DFT results

[PET-OMat-S (machine-learned potential)] Nb2VSi2 (space group P4/mbm): C44 = 135.4 GPa, polycrystalline Poisson's ratio ν (Hill average) = 0.254, polycrystalline longitudinal sound velocity = 7.230 km s⁻¹, transverse acoustic velocity v_T in polycrystalline form = 4.150 km s⁻¹, θ_D from elastic constants = 554.0 K
[PET-OMat-S (machine-learned potential)] Sc5Ag4Sn (space group P4/mmm), on the lattice of Sc5Ag4Al: C44 = 46.69 GPa, polycrystalline Poisson's ratio ν (Hill average) = 0.380
[SevenNet-0 (machine-learned potential)] CoCu2Al3 (space group P4/mmm) (remark: doubtful: it relaxed to a cell whose proportions differ from the given one's by over 8%): C44 = 28.89 GPa, polycrystalline Poisson's ratio ν (Hill average) = 0.405, polycrystalline longitudinal sound velocity = 5.154 km s⁻¹, transverse acoustic velocity v_T in polycrystalline form = 2.058 km s⁻¹, θ_D from elastic constants = 296.4 K
[MACE-MPA-0 (machine-learned potential)] HfTi3Si2C6 (space group P3m1): C44 = 35.44 GPa, polycrystalline Poisson's ratio ν (Hill average) = 0.363, polycrystalline longitudinal sound velocity = 6.527 km s⁻¹, transverse acoustic velocity v_T in polycrystalline form = 3.030 km s⁻¹, θ_D from elastic constants = 435.4 K